the reaction SiHI* → SiH* + I* on Si-terminated NbSi2(10-12) was studied in harmonic transition-state theory on RPBE//rev-vdW-DF2 (remark: the saddle is mainly another motion than the bond's breaking), where its log10 of the rate constant of the forward reaction in s⁻¹ at 200 °C equals 6.1, its log10 of the rate constant of the forward reaction in s⁻¹ at 300 °C equals 7.3, its log10 of the rate constant of the forward reaction in s⁻¹ at 400 °C equals 8.1 and its log10 k<sub>b</sub> (s⁻¹ per site, unit coverages) at 300 °C equals 2.1.

transfer of C<sub>2</sub>H<sub>5</sub> from adsorbed Ru(C<sub>2</sub>H<sub>5</sub>) to the Ru(10-11) surface, leaving a Ru adatom was studied in harmonic transition-state theory on r²SCAN+rVV10//rev-vdW-DF2 (remark: the same calculation in rev-vdW-DF2 missed its lab check on barriers; an earlier saddle may be higher), where its log10 of the rate constant of the forward reaction in s⁻¹ at 200 °C equals 6.5, its log10 of the rate constant of the forward reaction in s⁻¹ at 300 °C equals 7.4, its log10 of the rate constant of the forward reaction in s⁻¹ at 400 °C equals 8.1 and its log10 k<sub>b</sub> (s⁻¹ per site, unit coverages) at 300 °C equals 8.3.

the decomposition of surface-bound CH<sub>2</sub>OH to surface-bound HCHO and hydrogen adatom on Rh(111) was studied in harmonic transition-state theory on r²SCAN+rVV10//rev-vdW-DF2 (remark: the same calculation in rev-vdW-DF2 missed its lab check on barriers; the slab's lower magnetic state isn't used), where its log10 of the rate constant of the forward reaction in s⁻¹ at 200 °C equals 6.6, its log10 of the rate constant of the forward reaction in s⁻¹ at 300 °C equals 7.8, its log10 of the rate constant of the forward reaction in s⁻¹ at 400 °C equals 8.6 and its log10 k<sub>b</sub> (s⁻¹ per site, unit coverages) at 300 °C equals 4.4.

Within harmonic transition-state theory on r²SCAN+rVV10//rev-vdW-DF2, the reaction MoCp(CO)2(NO)* → MoCp(CO)(NO)* + CO* on Mo(110) (remark: the same calculation in rev-vdW-DF2 missed its lab check on barriers; it probably has a faster way to split) is found to have a log10 of the rate constant of the forward reaction in s⁻¹ at 200 °C of 7.6, a log10 of the rate constant of the forward reaction in s⁻¹ at 300 °C of 8.6, a log10 of the rate constant of the forward reaction in s⁻¹ at 400 °C of 9.3, a log10 k<sub>b</sub> (s⁻¹ per site, unit coverages) at 300 °C of 6.0 and a reactive sticking coefficient at 300 °C (log10) of 0.0.

the reaction Co(CO)3(NO)* → Co(CO)3* + NO* on Si-terminated CoSi2(111) precovered with 3.6 CO per nm² (1.12 nm² cell) was studied in harmonic transition-state theory on optB88-vdW//rev-vdW-DF2 (remark: the same calculation in rev-vdW-DF2 missed its lab check on clean surfaces' barriers; the path may rise further; only an estimate, as no saddle converged; may be too fast, as any rise to the separated fragments isn't counted), where its log10 of the rate constant of the forward reaction in s⁻¹ at 200 °C equals 2.9, its log10 of the rate constant of the forward reaction in s⁻¹ at 300 °C equals 4.3, its log10 of the rate constant of the forward reaction in s⁻¹ at 400 °C equals 5.2 and its log10 of the unblocked reaction probability per gas-surface encounter at 300 °C (no blocking by the layer) equals -7.4.

Within harmonic transition-state theory on r²SCAN+rVV10//rev-vdW-DF2, the bimolecular surface step from Al(CH<sub>3</sub>CH(CH<sub>2</sub>)CH<sub>3</sub>)3* + TiCl<sub>4</sub>* to Al(CH<sub>3</sub>CH(CH<sub>2</sub>)CH<sub>3</sub>)3Cl* + TiCl<sub>3</sub>* on Al<sub>3</sub>Ti(110) terminated by Al atoms (remark: the same calculation in rev-vdW-DF2 missed its lab check on barriers; may include the slab's own magnetism; the saddle is only one stage's, and another may be higher; DFT didn't follow the whole path) is found to have a log10 of the forward rate coefficient in s⁻¹ per surface site at 200 °C, for unit coverages of the reactants of -0.9, a log10 of the forward rate coefficient in s⁻¹ per surface site at 300 °C, for unit coverages of the reactants of 1.7, a log10 of the forward rate coefficient in s⁻¹ per surface site at 400 °C, for unit coverages of the reactants of 3.5 and a log10 k<sub>b</sub> (s⁻¹ per site, unit coverages) at 300 °C of 2.5.

Within harmonic transition-state theory on r²SCAN+rVV10//rev-vdW-DF2, Ta(HCl)(NH)Cl<sub>4</sub>* → Ta(NH)Cl<sub>4</sub>* + HCl* on the N-terminated ε-TaN(10-11) surface (remark: the same calculation in rev-vdW-DF2 missed its lab check on barriers; a lower path, on which other bonds change too, may exist; a reactant or product has no intact minimum; further bonds break past the saddle) is found to have a log10 of the rate constant of the forward reaction in s⁻¹ at 200 °C of 6.0, a log10 of the rate constant of the forward reaction in s⁻¹ at 300 °C of 7.2 and a log10 of the rate constant of the forward reaction in s⁻¹ at 400 °C of 8.0.

the reaction Mo((CH3)3CNH)(NH2)* → Mo((CH3)3CNH)(NH)* + H* on Mo/N-terminated β-Mo2N(001) was studied in harmonic transition-state theory on r²SCAN+rVV10//rev-vdW-DF2 (remark: the same calculation in rev-vdW-DF2 missed its lab check on barriers; the program warned about an electronic state), where its log10 of the rate constant of the forward reaction in s⁻¹ at 200 °C equals 2.0, its log10 of the rate constant of the forward reaction in s⁻¹ at 300 °C equals 4.0 and its log10 of the rate constant of the forward reaction in s⁻¹ at 400 °C equals 5.5.

Within harmonic transition-state theory on rev-vdW-DF2, Hf(NH)Cl<sub>3</sub>(ad) → Hf(HCl)NCl<sub>2</sub>(ad) on HfN(100) (Hf/N-terminated) (remark: this method missed its lab check on barriers; the program warned about an electronic state; probably too high; no saddle, and the path may rise further) is found to have a log10 of the rate constant of the forward reaction in s⁻¹ at 200 °C of -18.9, a log10 of the rate constant of the forward reaction in s⁻¹ at 300 °C of -13.2 and a log10 of the rate constant of the forward reaction in s⁻¹ at 400 °C of -9.1.

CHNH* → HCN* + H* on the Si-terminated NiSi<sub>2</sub>(111) surface was studied in harmonic transition-state theory on optB88-vdW//rev-vdW-DF2 (remark: the same calculation in rev-vdW-DF2 missed its lab check on barriers), where its log10 of the rate constant of the forward reaction in s⁻¹ at 200 °C equals -2.0, its log10 of the rate constant of the forward reaction in s⁻¹ at 300 °C equals 0.6, its log10 of the rate constant of the forward reaction in s⁻¹ at 400 °C equals 2.4 and its log10 k<sub>b</sub> (s⁻¹ per site, unit coverages) at 300 °C equals 1.7.

Within harmonic transition-state theory on RPBE//rev-vdW-DF2, TiCl<sub>2</sub>* + H* → TiCl* + HCl* on γ-TiAl(110) (Al termination) (remark: may include the slab's own magnetism) is found to have a log10 of the forward rate coefficient in s⁻¹ per surface site at 200 °C, for unit coverages of the reactants of -9.1, a log10 of the forward rate coefficient in s⁻¹ per surface site at 300 °C, for unit coverages of the reactants of -5.0 and a log10 of the forward rate coefficient in s⁻¹ per surface site at 400 °C, for unit coverages of the reactants of -2.1.

Within harmonic transition-state theory on r²SCAN+rVV10//rev-vdW-DF2, the reaction Ti(CH3CH(CH3)O)3(NH2)* → Ti(CH3CH(CH3)O)3(NH)* + H* on N/Ti-terminated TiN(100) (remark: the same calculation in rev-vdW-DF2 missed its lab check on barriers) is found to have a log10 of the rate constant of the forward reaction in s⁻¹ at 200 °C of -0.8, a log10 of the rate constant of the forward reaction in s⁻¹ at 300 °C of 1.6, a log10 of the rate constant of the forward reaction in s⁻¹ at 400 °C of 3.3 and a log10 k<sub>b</sub> (s⁻¹ per site, unit coverages) at 300 °C of 6.3.

the reaction Al(EtCp)* → Al* + (EtCp)* on Al/Ir-terminated IrAl(110) was studied in harmonic transition-state theory on optB88-vdW//rev-vdW-DF2 (remark: the same calculation in rev-vdW-DF2 missed its lab check on barriers; the saddle has no imaginary mode on a rigid slab), where its log10 of the rate constant of the forward reaction in s⁻¹ at 200 °C equals -0.4, its log10 of the rate constant of the forward reaction in s⁻¹ at 300 °C equals 1.7, its log10 of the rate constant of the forward reaction in s⁻¹ at 400 °C equals 3.3, its log10 k<sub>b</sub> (s⁻¹ per site, unit coverages) at 300 °C equals 7.5 and its reactive sticking coefficient at 300 °C (log10) equals 0.0.

Within harmonic transition-state theory on optB88-vdW//rev-vdW-DF2, the reaction Ni(dmap)2* → Ni(dmap)* + dmap* on Ni(111) (dmap: 1-dimethylamino-2-propoxide) (remark: the same calculation in rev-vdW-DF2 missed its lab check on barriers; DFT didn't follow the whole path) is found to have a log10 of the rate constant of the forward reaction in s⁻¹ at 200 °C of 4.2, a log10 of the rate constant of the forward reaction in s⁻¹ at 300 °C of 5.8, a log10 of the rate constant of the forward reaction in s⁻¹ at 400 °C of 6.8, a log10 k<sub>b</sub> (s⁻¹ per site, unit coverages) at 300 °C of 2.4 and a reactive sticking coefficient at 300 °C (log10) of 0.0.

the reaction SiBr2CH3* → SiBrCH3* + Br* on Si-terminated tetragonal MoSi2(112) was studied in harmonic transition-state theory on rev-vdW-DF2 (remark: this method missed its lab check on barriers), where its log10 of the rate constant of the forward reaction in s⁻¹ at 200 °C equals 7.4, its log10 of the rate constant of the forward reaction in s⁻¹ at 300 °C equals 8.3, its log10 of the rate constant of the forward reaction in s⁻¹ at 400 °C equals 8.9 and its log10 k<sub>b</sub> (s⁻¹ per site, unit coverages) at 300 °C equals 5.0.

Within harmonic transition-state theory on rev-vdW-DF2, the reaction Sc(C2H5)Cp2* + H* → ScCp2* + C2H6* on Al/Sc-terminated Al3Sc(111) (remark: this method missed its lab check on barriers) is found to have a log10 of the forward rate coefficient in s⁻¹ per surface site at 200 °C, for unit coverages of the reactants of 3.0, a log10 of the forward rate coefficient in s⁻¹ per surface site at 300 °C, for unit coverages of the reactants of 4.9, a log10 of the forward rate coefficient in s⁻¹ per surface site at 400 °C, for unit coverages of the reactants of 6.2 and a log10 k<sub>b</sub> (s⁻¹ per site, unit coverages) at 300 °C of -1.4.

H<sub>2</sub>O(ads) → OH(ads) + H(ads) on NiSi(010) (Ni/Si termination, b < a < c) was studied in harmonic transition-state theory on rev-vdW-DF2 (remark: this method missed its lab check on barriers), where its log10 of the rate constant of the forward reaction in s⁻¹ at 200 °C equals 12.4, its log10 of the rate constant of the forward reaction in s⁻¹ at 300 °C equals 12.5, its log10 of the rate constant of the forward reaction in s⁻¹ at 400 °C equals 12.5, its log10 k<sub>b</sub> (s⁻¹ per site, unit coverages) at 300 °C equals 2.6 and its reactive sticking coefficient at 300 °C (log10) equals 0.0.

Within harmonic transition-state theory on rev-vdW-DF2, SiCl<sub>3</sub>CH<sub>3</sub>(ads) → CH<sub>3</sub>(ads) + SiCl<sub>3</sub>(ads) on Si-terminated t-WSi<sub>2</sub>(112) (remark: this method missed its lab check on barriers; only an estimate, as no saddle converged) is found to have a log10 of the rate constant of the forward reaction in s⁻¹ at 200 °C of -7.7, a log10 of the rate constant of the forward reaction in s⁻¹ at 300 °C of -4.1, a log10 of the rate constant of the forward reaction in s⁻¹ at 400 °C of -1.6, a log10 k<sub>b</sub> (s⁻¹ per site, unit coverages) at 300 °C of -14.2 and a reactive sticking coefficient at 300 °C (log10) of -16.8.

the reaction SiHN(CH3)2* → N(CH3)2* + SiH* on Si-terminated TaSi2(10-12) was studied in harmonic transition-state theory on RPBE//rev-vdW-DF2, where its log10 of the rate constant of the forward reaction in s⁻¹ at 200 °C equals 10.8, its log10 of the rate constant of the forward reaction in s⁻¹ at 300 °C equals 11.2, its log10 of the rate constant of the forward reaction in s⁻¹ at 400 °C equals 11.5 and its log10 k<sub>b</sub> (s⁻¹ per site, unit coverages) at 300 °C equals 9.0.

Within harmonic transition-state theory on RPBE//rev-vdW-DF2, the Langmuir–Hinshelwood step RuH* + H* → Ru* + H<sub>2</sub>* on Al-terminated RuAl(100) (remark: the saddle is only one stage's, and another may be higher; DFT didn't follow the whole path) is found to have a log10 of the forward rate coefficient in s⁻¹ per surface site at 200 °C, for unit coverages of the reactants of 10.2, a log10 of the forward rate coefficient in s⁻¹ per surface site at 300 °C, for unit coverages of the reactants of 11.3 and a log10 of the forward rate coefficient in s⁻¹ per surface site at 400 °C, for unit coverages of the reactants of 12.1.

Within harmonic transition-state theory on RPBE//rev-vdW-DF2, *Al(C<sub>2</sub>H<sub>5</sub>)I<sub>2</sub> → *Al(C<sub>2</sub>H<sub>5</sub>)I + *I on theta-CuAl<sub>2</sub>(001) (Al-terminated) is found to have a log10 of the rate constant of the forward reaction in s⁻¹ at 200 °C of 10.6, a log10 of the rate constant of the forward reaction in s⁻¹ at 300 °C of 11.0, a log10 of the rate constant of the forward reaction in s⁻¹ at 400 °C of 11.3, a log10 k<sub>b</sub> (s⁻¹ per site, unit coverages) at 300 °C of 11.6 and a reactive sticking coefficient at 300 °C (log10) of 0.0.

Within harmonic transition-state theory on RPBE//rev-vdW-DF2, acac* + CH<sub>3</sub>OH* → Hacac* + CH<sub>3</sub>O* on Ir(111) (Hacac: acetylacetone (enol), acac: acetylacetonate) is found to have a log10 of the forward rate coefficient in s⁻¹ per surface site at 200 °C, for unit coverages of the reactants of 7.2, a log10 of the forward rate coefficient in s⁻¹ per surface site at 300 °C, for unit coverages of the reactants of 8.2 and a log10 of the forward rate coefficient in s⁻¹ per surface site at 400 °C, for unit coverages of the reactants of 9.0.

the reaction Ti(cyclo[CCHCHCHCH])* → Ti* + cyclo[CCHCHCHCH]* on Si-terminated TiSi(210) (axes b < c < a) was studied in harmonic transition-state theory on optB88-vdW//rev-vdW-DF2 (remark: the same calculation in rev-vdW-DF2 missed its lab check on barriers), where its log10 of the rate constant of the forward reaction in s⁻¹ at 200 °C equals -4.6, its log10 of the rate constant of the forward reaction in s⁻¹ at 300 °C equals -1.6, its log10 of the rate constant of the forward reaction in s⁻¹ at 400 °C equals 0.5 and its log10 k<sub>b</sub> (s⁻¹ per site, unit coverages) at 300 °C equals 9.3.

the reaction SiH3SiH2* → SiH3* + SiH2* on Si/Ti-terminated C54-TiSi2(131) (axes a < b < c) was studied in harmonic transition-state theory on optB88-vdW//rev-vdW-DF2 (remark: the same calculation in rev-vdW-DF2 missed its lab check on barriers; an adsorbate has partly split), where its log10 of the rate constant of the forward reaction in s⁻¹ at 200 °C equals 12.0, its log10 of the rate constant of the forward reaction in s⁻¹ at 300 °C equals 12.1 and its log10 of the rate constant of the forward reaction in s⁻¹ at 400 °C equals 12.2.

the reaction AlCl2F* → AlClF* + Cl* on Al/Rh-terminated RhAl(110) was studied in harmonic transition-state theory on r²SCAN+rVV10//rev-vdW-DF2 (remark: the same calculation in rev-vdW-DF2 missed its lab check on barriers; the saddle has no imaginary mode on a rigid slab), where its log10 of the rate constant of the forward reaction in s⁻¹ at 200 °C equals 12.1, its log10 of the rate constant of the forward reaction in s⁻¹ at 300 °C equals 12.3, its log10 of the rate constant of the forward reaction in s⁻¹ at 400 °C equals 12.4, its log10 k<sub>b</sub> (s⁻¹ per site, unit coverages) at 300 °C equals 10.8 and its reactive sticking coefficient at 300 °C (log10) equals 0.0.

Within harmonic transition-state theory on RPBE//rev-vdW-DF2, the reaction SiOH* → OH* + Si* on Ru/Si-terminated CsCl-type RuSi(110) (remark: no saddle was found on the path) is found to have a log10 of the rate constant of the forward reaction in s⁻¹ at 200 °C of -2.6, a log10 of the rate constant of the forward reaction in s⁻¹ at 300 °C of 0.2, a log10 of the rate constant of the forward reaction in s⁻¹ at 400 °C of 2.1 and a log10 k<sub>b</sub> (s⁻¹ per site, unit coverages) at 300 °C of 9.9.

Within harmonic transition-state theory on r²SCAN+rVV10//rev-vdW-DF2, the decomposition of surface-bound CF<sub>2</sub>O to surface-bound CFO and fluorine adatom on Cu(111) (remark: the same calculation in rev-vdW-DF2 missed its lab check on barriers) is found to have a log10 of the rate constant of the forward reaction in s⁻¹ at 200 °C of 9.3, a log10 of the rate constant of the forward reaction in s⁻¹ at 300 °C of 9.6, a log10 of the rate constant of the forward reaction in s⁻¹ at 400 °C of 9.8, a log10 k<sub>b</sub> (s⁻¹ per site, unit coverages) at 300 °C of 3.7 and a reactive sticking coefficient at 300 °C (log10) of -3.3.

Within harmonic transition-state theory on rev-vdW-DF2, the reaction Co(iPr-amd)* + H* → Co* + HiPr-amd* on Co/Si-terminated CoSi(100) (HiPr-amd: N,N'-diisopropylacetamidine, iPr-amd: N,N'-diisopropylacetamidinate) (remark: this method missed its lab check on barriers; only an estimate, as no saddle converged) is found to have a log10 of the forward rate coefficient in s⁻¹ per surface site at 200 °C, for unit coverages of the reactants of -7.3, a log10 of the forward rate coefficient in s⁻¹ per surface site at 300 °C, for unit coverages of the reactants of -3.5, a log10 of the forward rate coefficient in s⁻¹ per surface site at 400 °C, for unit coverages of the reactants of -0.9 and a log10 k<sub>b</sub> (s⁻¹ per site, unit coverages) at 300 °C of 3.4.

Within harmonic transition-state theory on r²SCAN+rVV10//rev-vdW-DF2, the dissociation of SiI<sub>3</sub>OC(CH<sub>3</sub>)(CHC(CH<sub>3</sub>)(O))* into acac* and SiI<sub>3</sub>* on Si-terminated PtSi(011) (b < a < c setting) (acac: acetylacetonate) (remark: the same calculation in rev-vdW-DF2 missed its lab check on barriers; a lower, chelated state may have been missed; only an estimate, as no saddle converged) is found to have a log10 of the rate constant of the forward reaction in s⁻¹ at 200 °C of 0.9, a log10 of the rate constant of the forward reaction in s⁻¹ at 300 °C of 3.2 and a log10 of the rate constant of the forward reaction in s⁻¹ at 400 °C of 4.9.

the reaction Ni(CH2CHCH2)(Cp)* → Ni(Cp)* + CH2CHCH2* on Al/Ni-terminated NiAl(110) precovered with 2.1 CH2CHCH2 per nm² (supercell area of 0.94 nm²) was studied in harmonic transition-state theory on RPBE//rev-vdW-DF2 (remark: DFT didn't follow the whole path; may be too fast, as any rise to the separated fragments isn't counted; the reactant is unbound in this method, so this means little), where its log10 of the rate constant of the forward reaction in s⁻¹ at 200 °C equals -2.2, its log10 of the rate constant of the forward reaction in s⁻¹ at 300 °C equals 0.5 and its log10 of the rate constant of the forward reaction in s⁻¹ at 400 °C equals 2.4.